Relaxed structures from a DFT study of cleavage through a sheet of Pd on Mo sites in the (100) plane of Mo (Im-3m); 2.52 Pd per nm² or 1 per 4 primitive cells of the plane, neutral cell, cut between atomic planes 1.58 Å apart

They can include metastable forms, forms that only their symmetry keeps from distorting, and reference structures, such as a clean host or a free molecule. Many lattices were held, and may come from another functional. Learned potentials proposed many of the starting structures, and made any amorphous part.

A slab (39 Mo and 1 Pd atoms), relaxed in r2SCAN with the first 8 atoms held:
40
Lattice="6.3028 0 0 0 6.3028 0 0 0 26.7" pbc="T T F"
Mo 1.576 1.575 12.553
Mo 4.727 1.575 12.553
Mo 1.576 4.727 12.553
Mo 4.727 4.727 12.553
Mo 0 0 14.128
Mo 3.152 0 14.128
Mo 0 3.151 14.128
Mo 3.152 3.151 14.128
Mo 1.405 1.405 6.367
Mo 4.9 1.743 6.366
Mo 4.557 4.556 6.368
Mo 1.743 4.899 6.366
Mo 3.162 0.008 7.796
Mo 3.141 3.14 7.794
Mo 0.008 3.161 7.796
Mo 6.295 6.295 7.803
Mo 1.575 1.574 9.409
Mo 4.729 1.579 9.409
Mo 1.579 4.729 9.409
Mo 4.724 4.724 9.409
Mo 3.151 0 10.964
Mo 3.15 3.15 10.956
Mo 0 3.151 10.964
Mo 6.302 6.301 10.968
Mo 1.58 1.579 15.733
Mo 4.725 1.576 15.732
Mo 1.576 4.724 15.732
Mo 4.726 4.726 15.733
Mo 0 0 17.234
Mo 3.153 0 17.255
Mo 0 3.152 17.255
Mo 3.151 3.151 17.3
Mo 1.546 1.546 18.902
Mo 4.759 1.547 18.9
Mo 1.547 4.758 18.9
Mo 4.757 4.757 18.902
Mo 3.154 0.006 20.246
Mo 0.007 3.153 20.246
Mo 6.294 6.294 20.243
Pd 3.154 3.153 20.328

A periodic cell of the crystal with a sheet of the guest (Mo39Pd), relaxed in r2SCAN with its height free:
{"group": "P4/mmm", "cell": {"a": 6.303, "c": 15.744}, "sites": [["Mo", "1b", 0, 0, 0.5], ["Mo", "2e", 0, 0.5, 0.5], ["Mo", "2g", 0, 0, 0.0998], ["Mo", "2g", 0, 0, 0.2983], ["Mo", "2h", 0.5, 0.5, 0.101], ["Mo", "2h", 0.5, 0.5, 0.3036], ["Mo", "4i", 0, 0.5, 0.0999], ["Mo", "4i", 0, 0.5, 0.3], ["Mo", "4j", 0.2501, 0.2501, 0], ["Mo", "8r", 0.2455, 0.2455, 0.3986], ["Mo", "8r", 0.2503, 0.2503, 0.2001], ["Pd", "1d", 0.5, 0.5, 0.5]]}
